Calculated properties

DFT-HSE06 run on InGaZnO₄ (space group P2/m), vacancy–vacancy complex (V_O–V_Ga), Ga and Zn ordered in rows, charge 0, spin 1/2, on the O site with 2 Ga and 2 Zn at a mean 1.99 Å, about C1 symmetry, nucleus: Ga with 5 O at 1.88 to 2.12 Å, 3.86 Å from the atom with the most spin finished: nuclear quadrupole coupling constant (NQCC) of gallium-69 = 13.4 MHz, EFG asymmetry parameter η = 0.69, atomic spin population (Voronoi partitioning) = 0.001 electrons, Ns↑ − Ns↓ in the atom's PAW sphere = -0.001 electrons, p-projected spin magnetization within the atom's PAW sphere = 0.001 electrons, d-orbital spin population in the atom's PAW sphere = 0.001 electrons